Simulation summary

Crystal  Space group  System  Functional  Remark  Result
SiGeO4  P21  -  SevenNet-0 (machine-learned potential)  -  volume 15.5 Å³/atom
VCrC  P-31m  on the lattice of VCrN  hybrid DFT (HSE06)  -  density of states within about 0.4 eV of the Fermi level 0.418 states/eV per atom
tetragonal Pt4NiCu5  P4/mmm, No. 123  +2% biaxial strain in the (001) plane  DFT (r2SCAN)  doubtful  density of states within about 0.2 eV of the Fermi level 0.856 states/eV per atom; spin polarisation near the Fermi level -25.25 %; largest spin moment on one atom 0.564 μB
monoclinic PdCo2Pt5Ni2  P2/m, No. 10  +2% uniaxial strain along [100]  EAM (force field)  -  volume 13.3 Å³/atom
triclinic C12H10Cl2HgN2O4  P-1, No. 2  -  HSE06+D3(BJ)  -  formation energy -0.37 eV/atom
tetragonal EuCuSBr  P4/nmm, No. 129  -  DFT (r2SCAN)  doubtful: it includes the strain energy of another functional's geometry  formation energy -1.35 eV/atom
hexagonal CsCoCl3  P6_3/mmc, No. 194  +2.25% biaxial strain in the (0001) plane, other dimensions held  DFT (LDA)  -  net magnetic moment 0.60 μB/atom
trigonal CoNi3Ag2  P3m1, No. 156  -  DFT (PBEsol)  -  formation energy 0.20 eV/atom
hexagonal U3RuRh2Sn3  P-6, No. 174  +0.5% biaxial strain in the (0001) plane  MACE-MPA-0 (machine-learned potential)  -  energy relative to the unstrained cell 0.453 meV/atom; mean in-plane stress, positive in tension 0.680 GPa
tetragonal Pt7Co  I4/mmm, No. 139  -  DFT (PBEsol)  not the ground state  formation energy -0.01 eV/atom
monoclinic AsOF  P2_1, No. 4  started as P21  rev-vdW-DF2  -  calculated band gap 3.74 eV
cubic Mg6Si2NF  Fm-3m, No. 225  +0.8% biaxial strain in the (111) plane  SG4  -  energy relative to the unstrained cell 0.862 meV/atom; mean in-plane stress, positive in tension 1.201 GPa